At the r2SCAN level, SrMg<sub>2</sub>Pt<sub>2</sub> [No. 139] shows a net spin moment of 0.00 μ_B/atom. At the r²SCAN+rVV10 level, ReFeP [Pnma] shows a net spin moment of 0.00 μ_B/atom. At the PBEsol level, RaPtSb [No. 187] shows a net spin moment of 0.00 μ_B/atom. At the r2SCAN level, Ni<sub>4</sub>Be<sub>3</sub>Zn [No. 123] shows a net spin moment of 0.00 μ_B/atom. At the r2SCAN level, Sc<sub>3</sub>B<sub>4</sub>S [No. 187] shows a net spin moment of 0.00 μ_B/atom. According to r²SCAN+rVV10, AgAlGeTe<sub>4</sub> [No. 82] has a net spin moment of 0.00 μ_B/atom. According to r²SCAN+rVV10, ordered LiSrSb<sub>0.5</sub>P<sub>0.5</sub> [No. 187] has a net spin moment of 0.00 μ_B/atom. At the rev-vdW-DF2 level, Y<sub>2</sub>(CN<sub>2</sub>)<sub>3</sub> [No. 12] shows a net spin moment of 0.00 μ_B/atom. According to r2SCAN, InBF4 [Pnma] has a net spin moment of 0.00 μ_B/atom. According to r²SCAN+rVV10, SrCu<sub>2</sub>Ga [No. 166] has a net spin moment of 0.00 μ_B/atom. According to r2SCAN, TiB<sub>2</sub> [No. 166] has a net spin moment of 0.00 μ_B/atom. At the r2SCAN level, MoFe<sub>2</sub>B<sub>4</sub> [No. 71] shows a net spin moment of 0.00 μ_B/atom.